Computed values

| crystal | space group | functional | B0 [GPa] | experimental value |
|---|---|---|---|---|
| AgCl6NaPbSn | R3 | PBEsol | 26 | - |
| intermetallic AgCu2AuSn2 | I4mm | HSE06 | 85 | - |
| intermetallic MgAuPdZn | F-43m | MACE-MPA-0 (machine-learned potential) | 98 | - |
| C4CdN8Zn3 | R-3m | PBEsol | 115 | - |
| Ba2AgAs | R-3m | r2SCAN | 22 | - |
| Pb4S3Se5 | Cm | LDA | 30 | - |
| Hf2C (hafnium carbide) | R-3m | PET-OMAD-S (machine-learned potential) | 127 | - |
| AuRhO2 (gold rhodium oxide) | P6_3/mmc | MACE-MPA-0 (machine-learned potential) | 141 | - |
| intermetallic AgCu | R-3m | PBEsol | 138 | - |
| Cd3PbS3Se | Cm | SevenNet-0+D3(BJ) (machine-learned potential) | 46 | - |
| Ge7C | Pm | LDA | 87 | - |
| NbRuSi (niobium ruthenium silicide) | P-6m2 | PBEsol | 240 | - |
| CN2TiV2 | P-3m1 | PET-OMAD-S (machine-learned potential) | 270 | - |
| Cs2Li2ZrSe4 (cesium lithium zirconium selenide) | C222 | PBEsol | 17 | - |
| GeSiW2 | P2/m | PET-OMAD-S (machine-learned potential) | 198 | - |
| intermetallic MoNiGa | I4mm | PBEsol | 209 | - |
| Al4NP3 | R3m | PBEsol | 98 | - |
| NaLiZnSeS | Cm | PBEsol | 39 | - |
| intermetallic WPtCu | I4mm | PBEsol | 259 | - |
| intermetallic InGa2Zn | Pmmm | PBEsol | 57 | - |
| ScTiRh4Ge4 | Cmmm | PBEsol | 164 | - |
| AlC2CsS6 | R-3 | SevenNet-0 (machine-learned potential) | 23 | - |
| cubic perovskite calcium titanate | - | AFQMC | 197 | CaTiO3 (Pnma): bulk modulus 176 GPa |
| AlCdSbSe | R3m | PBEsol | 52 | - |